First-principles data

We ran r2SCAN+rVV10 on the reaction Zr-O + H2S → Zr-SH + H-O of one molecule with one Zr-O bond in amorphous ZrO2 (at one 2.23 Å bond picked for a low transition state, with the attacked Zr bonded to 6 O, and the leaving O to 4 Zr at angles of 96°, 100° and 121° to the bond, with the molecule beside it, before it reacts) (remark: a learned potential made the glass; other bonds change too) and found that its Zr···O separation of the attacked centre and the leaving atom is 2.29 Å, its d(Zr–S) between the attacked atom and the S from the molecule is 3.39 Å, its interatomic distance between the reacting molecule's S and the migrating H is 1.35 Å and its internuclear distance r from the migrating H to the leaving-group O is 4.04 Å.